| crystal | space group | system | theory | mean outward shift of the defect site's first shell of neighbours [Å] | largest shift of a host atom [Å] |
|---|---|---|---|---|---|
| In5P2As3 | Cm | neutral As monovacancy (site 2 of 3), 30-atom simulation cell | PBE | -0.221 | 0.395 |
| Mg2Zn3O5 | R3m | neutral Zn vacancy (site 1 of 3), 30-atom cell | PBE | 0.245 | 0.267 |